[r2SCAN meta-GGA] IrCuAg (P4/nmm), 193Ir Mössbauer spectrum: Mössbauer quadrupole splitting of iridium = -0.43 mm/s, Vzz at the Ir nucleus = -2.81 ×10²¹ V/m², electric field gradient asymmetry η at the iridium nucleus = 0.00